rutile SnO<sub>2</sub>, Co<sub>i</sub> migration, q = +2, unpaired electrons: 3 by r2SCAN (remark: this method missed its lab check) → E<sub>m</sub> along [0 0 1] 0.22 eV
monoclinic ZrO<sub>2</sub>, Co<sub>i</sub> migration, q = +2, unpaired electrons: 1 by RPA+ on HSE06's orbitals (remark: If the spin changes on the way, to 3 unpaired electrons, the barrier in r2SCAN could be as low as 2.90 eV; If the spin changes on the way, to 3 unpaired electrons, the barrier in HSE06 could be as low as 2.59 eV; this method missed its lab check) → E<sub>m</sub> along [1 0 1] 3.50 eV
Mg<sub>2</sub>CdS<sub>3</sub> [No. 43], Mg<sub>i</sub> migration, ion charge: 2, path: the easiest by HSE06 on a learned potential's paths → activation barrier for hopping 0.98 eV
wurtzite AlN [No. 186], Ga<sub>i</sub> migration, q = +3 by r2SCAN → migration energy for two-dimensional diffusion in the (0 0 1) plane 1.39 eV, E<sub>m</sub> (3D, upper bound) 1.91 eV
zinc-blende ZnSe, Si<sub>i</sub> migration, q = +2 by HSE06 (remark: this method missed its lab check) → three-dimensional diffusion barrier 0.70 eV
monoclinic HfO<sub>2</sub>, Al<sub>i</sub> migration, q = +3 by r2SCAN (remark: this method missed its lab check) → barrier height for (1 0 0) in-plane migration 2.44 eV
bulk 2H-WS<sub>2</sub> [No. 194], C<sub>i</sub> migration, q = 0 by r2SCAN → migration energy for two-dimensional diffusion in the (0 0 1) plane 2.63 eV, E<sub>m</sub> (3D, upper bound) 3.15 eV
zinc-blende BN, H<sub>i</sub> migration, q = +1 by r2SCAN (remark: this method missed its lab check) → three-dimensional diffusion barrier 0.39 eV
MgO, S migration by the interstitial mechanism, rock-salt, charge +2 by r2SCAN (remark: this method missed its lab check) → barrier height for (1 1 1) in-plane migration 0.33 eV
α-quartz GeO<sub>2</sub>, Ag<sub>i</sub> migration, q = +1 by HSE06 (remark: this method missed its lab check) → E<sub>m</sub> along [0 0 1] 0.15 eV
4H-SiC [No. 186], Cr<sub>i</sub> migration, q = 0 by HSE06 (remark: At the highest saddle the closed shell isn't the lowest electronic state; If the spin changes on the way, to 2 unpaired electrons, the barrier in r2SCAN in the smaller cell could be as low as 3.01 eV; If the spin changes on the way, to 4 unpaired electrons, the barrier in r2SCAN could be as low as 2.60 eV; If the spin changes on the way, to 4 unpaired electrons, the barrier in HSE06 could be as low as 2.50 eV) → migration energy for two-dimensional diffusion in the (0 0 1) plane 3.50 eV
α-quartz SiO<sub>2</sub>, F<sub>i</sub> migration, q = -1 by r2SCAN (remark: this method missed its lab check) → E<sub>m</sub> along [0 0 1] 0.28 eV
Si2N2O, Mg migration by the interstitial mechanism, orthorhombic, charge +2 by CCSD(T) embedded in RPA+ (remark: this method missed its lab check) → E<sub>m</sub> along [0 0 1] 0.69 eV
Zr11Os4 [Fm-3m], Zr migration by the interstitial mechanism, path: the easiest by r2SCAN on a learned potential's paths → activation barrier for hopping 1.01 eV
Ge [Fd-3m], W migration by the interstitial mechanism, diamond-cubic, charge 0 by HSE06 (remark: At the highest saddle the closed shell isn't the lowest electronic state; If the spin changes on the way, to 2 unpaired electrons, the barrier in r2SCAN in the smaller cell could be as low as 0.76 eV; If the spin changes on the way, to 4 unpaired electrons, the barrier in r2SCAN in the smaller cell could be as low as 0.84 eV) → three-dimensional migration energy 1.38 eV
β-Ga<sub>2</sub>O<sub>3</sub> [No. 12], Vac<sub>O</sub>-mediated F<sub>O</sub> diffusion, q = +3 by HSE06 (remark: The guest and the vacancy have formal charges of one sign, so they may repel, and be kept together only by the definition) → E<sub>m</sub> along [0 1 0] 1.34 eV, highest TS energy among impurity hops 1.34 eV